- Zn on In's site near the interface of amorphous Al2O3 on bixbyite In2O3(001), 3.9 Å into the bixbyite In2O3 from interface 1: HSE06 (remark: one site in one model; shallow levels aren't counted) q_stable (EF = E_VBM of bixbyite In2O3) 1 e, net charge of the most stable defect state when EF coincides with EC of bixbyite In2O3 -1 e